First-principles data

Within HLE17, neutral P(i) in Ir5Y2P2 in P4/mmm, tetragonal (supercell of 36 atoms) is found to have a DOS within ~0.4 eV of EF of 0.377 states/eV per atom.

Rh2V3Ta3 in R32, rhombohedral was studied in PBEsol (remark: without LO-TO splitting), where its highest Γ-point phonon frequency equals 337 cm-1.

I(Te) in Al3AgAs2Te2 in P-4m2, tetragonal (substitution level 1/8) was studied in r2SCAN+D3(BJ) (remark: doubtful: it includes the strain energy of another functional's geometry), where its ΔE_sub equals 1.09 eV.

Within r2SCAN, neutral P(Ga) (site 3 of 3) in Ga3In3P2As4 in P3m1, trigonal (supercell of 48 atoms) is found to have a theoretical ε(lowest unoccupied) − ε(highest occupied) of 0.000 eV.